crystal, symmetry, case, theory, remark, result
Ti3Nb2C4, "C2/m, monoclinic", "silicon replacing carbon (Si(C)) (next to 1 Nb and 5 Ti), site fraction 1/12", HSE06, doubtful: it includes the strain energy of another functional's geometry, substitution energy 3.4 eV
TaNi14Zn, "P4/mmm, tetragonal", "neutral zinc-on-nickel antisite defect (Zn(Ni)) (site 5 of 5), 32-atom simulation cell, with respect to the elemental phases", MACE-MPA-0 (machine-learned potential), -, energy of formation -0.2 eV